trigonal AgAlS₂ (silver aluminum sulfide) (space group P3m1), shear strain of +3.38% between the [0001] and [11-20] directions by DFT-r2SCAN -> ΔE vs. the undeformed cell 1.420 meV per atom, shearing stress 0.739 GPa
α-CO (space group P213), at 0.5 GPa by HSE06+D3 -> ρ 1.167 g/cm^3, nearest-neighbor distance averaged over all atoms 1.131 Å, shortest bond length from O to its first coordination sphere 1.131 Å, longest O–neighbour distance in the first coordination sphere 1.131 Å; vs experimental value: CO (α, P213) at ambient pressure: density 1.028 g/cm³ (21 K)
orthorhombic Cs₂PdSe₂ (cesium palladium selenide) (space group Immm) by DFT-PBEsol -> harmonic mean of the directional hole effective masses 1.029 m_0, Hill-averaged shear modulus GH 11.02 GPa, E_VRH 29.32 GPa, Poisson's ratio νH in the Hill approximation 0.331, longitudinal sound speed in the polycrystalline material 2.781 km/s
SiO2 (space group Cc), +1.6% biaxial strain in the (010) plane, other dimensions held by mBEEF -> ΔE vs. the undeformed cell 1.671 meV per atom, average in-plane stress (σxx + σyy)/2 (tensile > 0) 1.517 GPa
tetragonal In₂LiSbTe₂ (space group I-4m2), +1.5% (110) biaxial strain by RS-DDH -> theoretical minimum direct band gap 1.017 eV
rhombohedral ordered Ba₀.₅Ca₀.₅S (space group R-3m), +0.8% (0001) biaxial strain by WC -> ΔE vs. the undeformed cell 0.964 meV per atom, average in-plane stress (σxx + σyy)/2 (tensile > 0) 0.698 GPa
monoclinic Ca₂Ta₂O₇ (calcium tantalum oxide) (space group C2/m) by DFT-PBEsol -> maximum phonon frequency at Γ (simulation cell) 891.6 cm-1
cubic intermetallic V₂MoCr (space group Fm-3m), +0.75% uniaxial deformation along [110] by HISS (remark: without LO-TO splitting) -> highest Γ-point phonon frequency 344 cm-1
GdScO3 (space group Pnma), -3% uniaxial strain along [001] by DFT-PBEsol -> largest local magnetic moment (spin contribution) 6.844 μ_B, ΔE vs. the undeformed cell 7.304 meV per atom, uniaxial tensile stress (negative in compression) -6.132 GPa
triclinic SnPb₂O₄ (tin lead oxide) (space group P1), +3% (001) biaxial strain by r2SCAN+rVV10 -> lowest optical-branch frequency at the BZ center (negative for an imaginary mode) 51.57 cm-1
orthorhombic intermetallic W₃V (space group Cmmm) by DFT-PBEsol -> bulk modulus B 290 GPa
trigonal BeS₃Te₃Zn₅ (space group P3m1) by PET-OMAD-S (machine-learned potential) -> E_f -0.55 eV atom⁻¹
orthorhombic IrSi₂ (iridium silicide) (space group Cmce) by DFT-PBEsol -> room-temperature resistivity 15.5 μΩ cm
trigonal Cl₄Co₄OS₃ (space group P3m1), at the lattice parameters of Ir₄S₃OCl₄ by rVV10 -> magnetic moment 0.00 μB per atom
Ag2GeSe2Te (space group Imm2) by DFT-HSE06 (remark: doubtful) -> theoretical minimum direct band gap 0.378 eV
KAgF2 (space group P63/mmc), +1.5% biaxial strain in the (11-20) plane by DFT-r2SCAN -> theoretical Eg 2.11 eV